amorphous In-Ga-Zn oxide (In:Ga:Zn = 2:3:1), H atom (neighbours Ga at 1.57 Å (which has 3 O), In at 2.36 Å (5 O); nearest O at 2.48 and 2.67 Å) at an O vacancy holding one H (charge -1; as H on metal; the missing O was bonded to 2 In, 1 Ga and 1 Zn; nearest metals In at 2.1 Å, Zn at 2.1 Å, Ga at 2.3 Å, In at 2.9 Å and Ga at 3.4 Å) by LAK on r2SCAN geometries (remark: such values missed their lab check, which had only other elements; a learned potential made the glass; it may ionize in a larger cell; metals trap two of the electrons, and in HSE06 such forms are almost never as stable as charge +1) → ²H C_Q 0.071 MHz, asymmetry parameter η of the electric field gradient tensor 0.19
amorphous indium-gallium oxide (1:1 In:Ga), H atom (neighbours In at 1.79 Å (which has 4 O), In at 2.01 Å (4 O); nearest O at 2.52 and 2.67 Å) at an O vacancy holding two H (charge +2; as one H on metal and a hydroxyl; the missing O was bonded to 3 In and 1 Ga; nearest metals In at 2.0 Å, In at 2.2 Å, Ga at 2.4 Å, In at 2.8 Å and In at 3.8 Å) by HSE06 on r2SCAN geometries (remark: such values missed their lab check, which had only other elements; a learned potential made the glass) → ²H C_Q 0.068 MHz, asymmetry parameter η of the electric field gradient tensor 0.16
amorphous In-Ga-Zn oxide (In:Ga:Zn = 4:1:1), H atom (of a hydroxyl; nearest O at 0.967 and 2.47 Å; its O has In at 2.20 Å (which has 6 O), In at 2.21 Å (6 O), In at 2.38 Å (5 O)) at interstitial H (charge +1; as a hydroxyl; nearest metals In at 2.6 Å, In at 2.7 Å, In at 2.7 Å, In at 3.0 Å and In at 3.1 Å) by HSE06 on r2SCAN geometries (remark: such values missed their lab check, which had only other elements; a learned potential made the glass) → ²H C_Q 0.301 MHz, asymmetry parameter η of the electric field gradient tensor 0.03
amorphous Ga-Zn oxide (Ga:Zn = 2:1), H atom (neighbours Zn at 1.63 Å (which has 3 O), Zn at 1.67 Å (3 O); nearest O at 2.41 and 2.61 Å) at interstitial H (charge -1; as H on metal; nearest metals Zn at 1.6 Å, Zn at 1.7 Å, Zn at 2.8 Å, Ga at 3.0 Å and Zn at 3.1 Å) by HSE06 on r2SCAN geometries (remark: such values missed their lab check, which had only other elements; a learned potential made the glass; usually not the lowest form at this charge) → ²H C_Q 0.080 MHz, asymmetry parameter η of the electric field gradient tensor 0.28
Ga2O3 in the amorphous phase, H atom (neighbours Ga at 1.77 Å (which has 4 O), Ga at 1.77 Å (4 O); nearest O at 2.48 and 2.53 Å) at an O vacancy holding two H (charge +2; as one H on metal and a hydroxyl; the missing O was bonded to 3 Ga; nearest metals Ga at 1.8 Å, Ga at 1.8 Å, Ga at 2.3 Å, Ga at 2.9 Å and Ga at 3.3 Å) by LAK on r2SCAN geometries (remark: such values missed their lab check, which had only other elements; a learned potential made the glass) → ²H C_Q 0.066 MHz, asymmetry parameter η of the electric field gradient tensor 0.39
amorphous In-Ga oxide (In:Ga = 2:1), H atom (of a hydroxyl; nearest O at 0.985 and 1.84 Å; its O has In at 2.13 Å (which has 6 O), In at 2.16 Å (6 O)) at interstitial H (charge +1; as a hydroxyl; nearest metals In at 2.5 Å, In at 2.6 Å, In at 2.7 Å, In at 2.7 Å and Ga at 3.2 Å) by r2SCAN meta-GGA (remark: such values missed their lab check, which had only other elements; a learned potential made the glass) → ²H C_Q 0.233 MHz, asymmetry parameter η of the electric field gradient tensor 0.05
amorphous indium-zinc oxide (1:1 In:Zn), H atom (neighbours In at 1.83 Å (which has 5 O), In at 2.07 Å (5 O), In at 2.29 Å (4 O); nearest O at 2.50 and 2.61 Å; H at 2.20 Å) at an O vacancy holding two H (charge 0; as two H on metals; the missing O was bonded to 3 In and 1 Zn; nearest metals Zn at 1.9 Å, In at 2.1 Å, In at 2.2 Å, In at 2.8 Å and In at 3.0 Å) by HSE06 on r2SCAN geometries (remark: such values missed their lab check, which had only other elements; a learned potential made the glass) → ²H C_Q 0.044 MHz, asymmetry parameter η of the electric field gradient tensor 0.72
underdense amorphous InGaZnO4 of density 5.24 g/cm³, H atom (of a hydroxyl; nearest O at 0.968 and 2.32 Å; its O has Zn at 1.91 Å (which has 3 O), Zn at 1.95 Å (4 O)) at interstitial H (charge +1; as a hydroxyl; nearest metals Zn at 2.5 Å, Zn at 2.6 Å, Ga at 3.3 Å, Zn at 3.4 Å and In at 3.4 Å) by LAK on r2SCAN geometries (remark: such values missed their lab check, which had only other elements; a learned potential made the glass; includes a lasting rearrangement of the glass) → ²H C_Q 0.290 MHz, asymmetry parameter η of the electric field gradient tensor 0.06